{"compound": "amorphous WO3, OH coverage 4.1 nm⁻² (native WOx model)", "system": "reaction Ru(tmm)(CO)3 → Ru(tmm)(CO)2* + CO (Ru(tmm)(CO)3 = tricarbonyl(trimethylenemethane)ruthenium), surface cell area 1.46 nm²", "method": "optB88-vdW//r²SCAN+rVV10", "remark": "r2SCAN+rVV10 missed its lab check on barriers; one patch of a glass that a learned potential made", "Ea from the adsorbed state [eV]": 1.58, "apparent activation energy relative to the separated reactants [eV]": 0.74}